r2SCAN+rVV10 gives zinc blende-structured SiC(110) with an Al3Sc(111) overlayer an equilibrium interfacial distance d_0 of 1.98 Å. r2SCAN+rVV10 gives Ca-terminated CaSnO3(010) with a Pd(111) overlayer an equilibrium interfacial distance d_0 of 2.32 Å. r2SCAN+rVV10 gives AlN(10−10) with a Sn(100) overlayer an equilibrium interfacial distance d_0 of 2.40 Å. r2SCAN+rVV10 predicts that TaSi2(11−21) with a Ru(0001) overlayer has an equilibrium interfacial distance d_0 of 1.79 Å. r2SCAN+rVV10 gives β-gallia-structured Al2O3(100) with a Mo(110) overlayer an equilibrium interfacial distance d_0 of 2.40 Å. r2SCAN+rVV10 predicts that Ti-terminated Ti2SnC(0001) with an Ir(001) overlayer has an equilibrium interfacial distance d_0 of 2.04 Å. r2SCAN+rVV10 predicts that baddeleyite-structured HfO2(111) with a Mo(110) overlayer has an equilibrium interfacial distance d_0 of 1.49 Å. r2SCAN+rVV10 predicts that polar orthorhombic hafnia-structured HfO2(100) with a CoAl(110) overlayer has an equilibrium interfacial distance d_0 of 1.46 Å.